Calculated properties

| compound | symmetry | system | method | remark | result |
|---|---|---|---|---|---|
| Hf3ZrC2Sn2 | P3m1 | - | hybrid DFT (HSE06) | - | N(E) within ~0.4 eV of E_F 0.308 states/eV per atom |
| YNb2Ru3 | P4/mmm | - | DFT (LDA) | - | N(E) within ~0.4 eV of E_F 0.854 states/eV per atom |
| Ta6CN2 | P-3m1 | neutral C antisite on the N site, 36 atoms/cell | DFT-PBEsol | - | N(E) within ~0.4 eV of E_F 0.366 states/eV per atom |
| Bi2Te3-type In2Te3 | - | Ta incorporated on the In sublattice, with 12.5% tantalum | hybrid DFT (HSE06) | - | N(E) within ~0.4 eV of E_F 0.204 states/eV per atom |
| In4GaAsSb4 | R3m | neutral As interstitial, 30-atom cell | HISS | doubtful: a missing or small moment may come from starting with too little spin, or none | N(E) within ~0.4 eV of E_F 0.091 states/eV per atom |
| MoIr6Rh | P-6m2 | - | DFT-PBEsol | - | N(E) within ~0.4 eV of E_F 0.977 states/eV per atom |
| La2Ni3Pd4 | Fmmm | - | DFT (LDA) | - | N(E) within ~0.4 eV of E_F 0.931 states/eV per atom |
| RuRhAl12 | Amm2 | - | HSE03 | - | N(E) within ~0.4 eV of E_F 0.272 states/eV per atom |
| TaZn2 | P6_3/mmc | - | MVS | - | N(E) within ~0.4 eV of E_F 0.500 states/eV per atom |
| ZrTiN | C2/m | neutral Zr vacancy, 36 atoms/cell | DFT (r2SCAN) | - | N(E) within ~0.4 eV of E_F 0.686 states/eV per atom |
| Pt5Se9Te | P3m1 | - | rVV10 | - | N(E) within ~0.4 eV of E_F 0.316 states/eV per atom |
| Pt2CuAl | P4/mmm | - | vdW-DF2 | - | N(E) within ~0.4 eV of E_F 0.216 states/eV per atom |
| Pd8Au3 | C2/m | - | hybrid DFT (HSE06) | - | N(E) within ~0.4 eV of E_F 1.015 states/eV per atom |
| CaCuPtGe2 | I-4m2 | neutral Ge vacancy, 25 atoms/cell | DFT (r2SCAN) | - | N(E) within ~0.4 eV of E_F 0.397 states/eV per atom |
| Fe3PtNi4 | I4/mmm | - | LDA (VWN) | - | N(E) within ~0.4 eV of E_F 0.932 states/eV per atom; spin polarization near the Fermi level -54.61 %; maximum local spin moment 2.786 Bohr magnetons |
| Ca6Ag16N | Im-3m | neutral C interstitial, 46-atom cell | DFT (r2SCAN) | - | N(E) within ~0.4 eV of E_F 0.367 states/eV per atom |